formula, space group, system, measured, method, remark, result
Ba2YCu3O8, P4/mmm, "La substituting for Ba, 1 in 4", -, WC, doubtful: it includes the strain energy of another functional's geometry, substitution energy -3.06 eV
Ba2SrHf3O9, P2/m, "neutral Ba vacancy, 30-atom cell", -, DFT-PBEsol, -, average outward breathing displacement of the defect's nearest neighbours 0.108 angstrom; maximum change in position of a host atom 0.197 angstrom
CaMgS2 (calcium magnesium sulfide), R-3m, "(10-10) slab, d_slab = 4.5 Å", -, DFT-PBE, -, computed Eg (direct) 2.256 eV
B1 lead(II) telluride, -, "(001) slab, d_slab = 9.6 Å", "bulk PbTe (rock-salt, Fm-3m): band gap = 0.3 eV", HSE03, -, computed energy gap 1.06 eV
fcc iridium, Fm-3m, "Pt at a substitutional site, 1-in-27 replacement", -, DFT-PBEsol, doubtful, substitution energy 0.28 eV
HfZr2TiS6O2, C2, -, -, DFT-PBE, doubtful: it includes the strain energy of another functional's geometry, E_form -1.68 eV per atom
GeBi2Te4, R-3m, "atomically thin sheet, N = 2 layers", -, r2SCAN+rVV10, -, mean nearest-neighbour (NN) spacing 3.026 angstrom; thickness excluding van der Waals radii 25.04 angstrom; mean spacing of neighbouring layers 14.04 angstrom
zinc tin antimonide, I-42d, "(110) slab, d_slab = 6.7 Å", -, DFT-PBEsol, -, E_surf 0.55 J/m²
ScAl2GaO6 (scandium aluminum gallium oxide), R3, -, -, SCAN, -, computed energy gap 5.10 eV
Sb2SeTe2, R3m, "atomically thin sheet, N = 3 layers", -, r2SCAN+rVV10, doubtful, VBM depth below vacuum 4.19 eV
silver pertechnetate, I41/a, "neutral vacancy on the Ag sublattice, 24 atoms per supercell", -, DFT (LDA), -, average outward breathing displacement of the defect's nearest neighbours 0.060 angstrom; maximum change in position of a host atom 0.085 angstrom
Al4Ga8C3 (aluminum gallium carbide), C2, -, -, DFT-PBE, doubtful, mixing energy relative to Ga4C and Al4C in the R-3m structure -12.90 meV/atom